DFT results

AlGaN$_{2}$ (11$\bar{2}$0) (P3m1), 4.8 Å thick layer
functional: PBE0@PBE
theoretical band gap E$_{g}$: 3.5 eV

PbBrI (R3m), freestanding sheet, 1 monolayer
functional: LDA
theoretical band gap E$_{g}$: 2.6 eV

Zn$_{2}$SeS (P$\bar{4}$m2)
functional: HSEsol
theoretical band gap E$_{g}$: 2.5 eV

AlScN$_{2}$ (010) (Pmmn), 6.5 Å thick layer
functional: PBE
theoretical band gap E$_{g}$: 1.2 eV